DFT results

| formula | system | method | remark | transition level (+/−) below Ec [eV] |
|---|---|---|---|---|
| F occupying the oxygen site in underdense a-InGaZnO4 (ρ = 5.53 g cm⁻³) | O site with d(O–Zn) = 1.98 Å and d(O–In) = 2.15, 2.40, 2.40 Å in the defect-free cell | DD-PBE0 | a learned potential made the glass; not checked against measurements; one site in one model | -0.24 |